Simulation summary

According to v2-sregTM, sulfur at the tellurium position (STe) (next to 1 Ti and 2 Zr) in ordered Zr0.5Ti0.5Te2 (No. 10) (on 1 of 16 sublattice sites) has a density of states N(E) averaged over approximately E_F ± 0.4 eV of 0.415 states/eV per atom.
At the AM05 level, Al substituting for Fe in L12 FePd3 (Pm-3m) (12.5% Al) shows a density of states N(E) averaged over approximately E_F ± 0.4 eV of 0.926 states/eV per atom, a spin polarization near the Fermi level of -38.95 %, a total spin moment per cell of 29.83 Bohr magnetons and a largest single-site spin moment (m_max) of 3.307 Bohr magnetons.
At the HSE06+D3(BJ) level, antimony at the sulfur position (SbS) in Pt2SSe5Ti (No. 156) (on 1 of 4 sublattice sites) shows a density of states N(E) averaged over approximately E_F ± 0.4 eV of 0.191 states/eV per atom.
According to PBEsol, a neutral Cu vacancy in AgCuNiSn (P21/m) (32-atom cell) has a density of states N(E) averaged over approximately E_F ± 0.4 eV of 0.405 states/eV per atom.
At the HSE06 level, palladium at the cobalt position (PdCo) in CoH6LaSr (No. 216) (on 1 of 8 sublattice sites) (remark: doubtful: the cell isn't fully relaxed) shows a density of states N(E) averaged over approximately E_F ± 0.4 eV of 0.038 states/eV per atom, a spin polarization near the Fermi level of 98.52 %, a total spin moment per cell of 13 Bohr magnetons and a largest single-site spin moment (m_max) of 1.639 Bohr magnetons.
At the HSE06 level, a neutral nickel-site vacancy (VNi) (site 7 of 7) in Cr2Ni13 (No. 2) (30 atoms per supercell) shows a density of states N(E) averaged over approximately E_F ± 0.4 eV of 0.302 states/eV per atom, a spin polarization near the Fermi level of 1.06 %, a total spin moment per cell of 33.92 Bohr magnetons and a largest single-site spin moment (m_max) of 3.208 Bohr magnetons.
At the r2SCAN level, cobalt at the chromium position (CoCr) in Cr4MoSc (No. 216) (6.25% Co-doped) shows a density of states N(E) averaged over approximately E_F ± 0.4 eV of 0.863 states/eV per atom.
According to rev-vdW-DF2, Co2NiW (No. 139) has a density of states N(E) averaged over approximately E_F ± 0.4 eV of 1.168 states/eV per atom.
At the HSE06 level, Fe substituting for Co in Co2PtPdSi2 (P4mm) (25% Fe) shows a density of states N(E) averaged over approximately E_F ± 0.4 eV of 0.190 states/eV per atom, a spin polarization near the Fermi level of -48.00 %, a total spin moment per cell of 4.538 Bohr magnetons and a largest single-site spin moment (m_max) of 2.909 Bohr magnetons.
According to rMS-RPBEl, neutral antisite germanium on the molybdenum sublattice (Ge_Mo) (next to 2 V) in Ge2Mo5V (No. 115) (32 atoms per supercell) has a density of states N(E) averaged over approximately E_F ± 0.4 eV of 0.550 states/eV per atom.
At the r2SCAN level, C6Hf2Ta3V (No. 12) shows a density of states N(E) averaged over approximately E_F ± 0.4 eV of 0.307 states/eV per atom.
At the rVV10 level, TiPt2Se3Te3 (P3m1) shows a density of states N(E) averaged over approximately E_F ± 0.4 eV of 0.510 states/eV per atom, a spin polarization near the Fermi level of 27.71 % and a largest single-site spin moment (m_max) of 0.383 Bohr magnetons.
According to MGGAC, ScHf3Al8 (P3m1) has a density of states N(E) averaged over approximately E_F ± 0.4 eV of 0.351 states/eV per atom.
At the r2SCAN level, neutral antisite gold on the indium sublattice (AuIn) in Au2InZn2 (No. 127) (30 atoms per supercell) shows a density of states N(E) averaged over approximately E_F ± 0.4 eV of 0.278 states/eV per atom.
According to PBEsol, Sb7Y (No. 8) (middle pair) has a density of states N(E) averaged over approximately E_F ± 0.4 eV of 0.184 states/eV per atom and a defect pairing energy (negative when pairing is favourable) of -0.345 eV.
At the HSE06 level, ScCoNiGa (F-43m) shows a density of states N(E) averaged over approximately E_F ± 0.4 eV of 0.307 states/eV per atom, a spin polarization near the Fermi level of 26.19 % and a largest single-site spin moment (m_max) of 1.596 Bohr magnetons.
According to optB88-vdW, Ge4Mo2Si2W (No. 42) has a density of states N(E) averaged over approximately E_F ± 0.4 eV of 0.204 states/eV per atom.
According to HSE06, silver at the tungsten position (AgW) in WC-type NW (on 1 of 18 sublattice sites) has a density of states N(E) averaged over approximately E_F ± 0.4 eV of 0.300 states/eV per atom.
According to r²SCAN+rVV10, Br5K2Ni (No. 123) (remark: doubtful: the cell's symmetry or starting geometry may have kept it from a lower structure) has a density of states N(E) averaged over approximately E_F ± 0.4 eV of 0.201 states/eV per atom, a spin polarization near the Fermi level of 34.62 % and a largest single-site spin moment (m_max) of 0.284 Bohr magnetons.
According to TASK, iron at the silicon position (FeSi) in Hf5Si3 (No. 193) (16.7% Fe-doped) (remark: doubtful: the run may have ended in a false, metastable or unconverged electronic or spin state) has a density of states N(E) averaged over approximately E_F ± 0.4 eV of 0.617 states/eV per atom, a spin polarization near the Fermi level of 0.58 %, a total spin moment per cell of 0.178 Bohr magnetons and a largest single-site spin moment (m_max) of 0.060 Bohr magnetons.
At the PBEsol level, a neutral Rh vacancy (next to 3 Ge and 8 Zn) in Rh2Zn4GeSi (P-6m2) (32-atom cell) shows a density of states N(E) averaged over approximately E_F ± 0.4 eV of 0.231 states/eV per atom.
According to LDA, phosphorus at the sulfur position (P_S) (site 1 of 4) in MoNb2S8V (No. 44) (on 1 of 16 sublattice sites) has a density of states N(E) averaged over approximately E_F ± 0.4 eV of 0.625 states/eV per atom.
At the r2SCAN level, a neutral rhodium-site vacancy (VRh) (8-fold site) in Al6CoRh3Ru2 (No. 139) (24 atoms per supercell) shows a density of states N(E) averaged over approximately E_F ± 0.4 eV of 0.300 states/eV per atom.
At the vdW-DF-cx level, a neutral Cl vacancy (site 1 of 2) in Cs2IrFCl5 (I4mm) (36-atom cell) shows a density of states N(E) averaged over approximately E_F ± 0.4 eV of 0.698 states/eV per atom, a spin polarization near the Fermi level of -25.68 %, a total spin moment per cell of 2.974 Bohr magnetons and a largest single-site spin moment (m_max) of 0.549 Bohr magnetons.
At the PBEsol level, GaIr2Ti8 (No. 12) shows a density of states N(E) averaged over approximately E_F ± 0.4 eV of 1.122 states/eV per atom, a polycrystalline shear modulus in the Voigt-Reuss-Hill approximation of 56.13 GPa, a modulus of elasticity (Hill average) of 150.3 GPa, a ν_VRH of 0.339, a longitudinal acoustic velocity (polycrystalline average) of 5.297 km/s and a S-wave velocity of the polycrystalline material of 2.617 km/s.
At the HSE06 level, silicon at the germanium position (SiGe) in CoCrGe (No. 194) (on 1 of 12 sublattice sites) shows a density of states N(E) averaged over approximately E_F ± 0.4 eV of 0.419 states/eV per atom, a spin polarization near the Fermi level of -8.09 %, a total spin moment per cell of 48.15 Bohr magnetons and a largest single-site spin moment (m_max) of 3.288 Bohr magnetons.
According to r2SCAN, antimony at the silicon position (SbSi) (site 3 of 3) in Si4Ta3Ti3 (No. 5) (on 1 of 12 sublattice sites) has a density of states N(E) averaged over approximately E_F ± 0.4 eV of 0.349 states/eV per atom.
According to MS-B86bl, gallium at the tin position (GaSn) in S4Se2Sn2Ta (No. 164) (on 1 of 8 sublattice sites) has a density of states N(E) averaged over approximately E_F ± 0.4 eV of 0.328 states/eV per atom.
According to optB88-vdW, neutral antisite ruthenium on the iridium sublattice (RuIr) in IrO4Ru (No. 65) (24 atoms per supercell) has a density of states N(E) averaged over approximately E_F ± 0.4 eV of 0.514 states/eV per atom.
At the N12 level, L12 TaCo3 (Pm-3m) shows a density of states N(E) averaged over approximately E_F ± 0.4 eV of 1.081 states/eV per atom.
According to AM05, Ag5CuSn2 (No. 42) has a density of states N(E) averaged over approximately E_F ± 0.4 eV of 0.273 states/eV per atom.
At the optB88-vdW level, CuGaPd2Sc4 (No. 166) shows a density of states N(E) averaged over approximately E_F ± 0.4 eV of 0.732 states/eV per atom.